With DFT-r2SCAN, we obtain for B on Si's site near the interface of SiO2 on the polar faces of 4H-SiC (1.5 Å into the amorphous SiO2 from interface 2, the C face, (000-1), of 4H-SiC against SiO2, at a site bonded to 1 C + 3 O) (remark: one site in one model; the same calculation in HSE06 missed its lab check) an effective correlation energy U (charge 0) of 0.97 eV.